crystal & symmetry & system & method & remark & result \\
\hline
Ag3Cd & Pm-3m & - & MS2 & - & volume 17.4 Å³/atom \\
Sn4PN7 & R3 & - & PBEsol & doubtful & hole mass (harmonic mean over directions) 0.487 m_e \\
ZrMoSe3Te & P3m1 & [1-100]–[0001] shear strain: +4.5% & rVV10 & - & lowest optical phonon at the zone centre (negative if imaginary) 17.74 cm⁻¹ \\
AgCu2SbTe4 & I-42m & at 6 GPa & r2SCAN & - & volume 26.9 Å³/atom \\